{"formula": "Ca2YAu2AgIn3", "sg": "Amm2", "xc": "PBEsol", "min. optical phonon freq. at Γ (imag. as negative) [cm⁻¹]": 68.43}
{"formula": "Sr2SeBr2", "sg": "R-3m", "xc": "PET-OMat-S+D3(BJ) (machine-learned potential)", "min. optical phonon freq. at Γ (imag. as negative) [cm⁻¹]": 57.08}
{"formula": "Fe3Ir", "sg": "Pmmn", "xc": "r2SCAN", "remark": "doubtful: it relaxed to a cell whose proportions differ from the given one's by over 8%", "min. optical phonon freq. at Γ (imag. as negative) [cm⁻¹]": -54.60}
{"formula": "Fe3CoPt4", "sg": "P4/mmm", "xc": "EAM (force field)", "min. optical phonon freq. at Γ (imag. as negative) [cm⁻¹]": 50.28}
{"formula": "CdZn3Se3Te", "sg": "P3m1", "xc": "Stillinger-Weber (force field)", "min. optical phonon freq. at Γ (imag. as negative) [cm⁻¹]": 44.61}
{"formula": "SrAgCrTe3", "sg": "P21/m", "xc": "PBEsol", "min. optical phonon freq. at Γ (imag. as negative) [cm⁻¹]": 30.10}
{"formula": "IrCoGe4", "sg": "P4/mmm", "xc": "PBEsol", "min. optical phonon freq. at Γ (imag. as negative) [cm⁻¹]": 102.2}
{"formula": "Co4PdNi3", "sg": "C2/m", "xc": "PET-OMat-S (machine-learned potential)", "min. optical phonon freq. at Γ (imag. as negative) [cm⁻¹]": 83.67}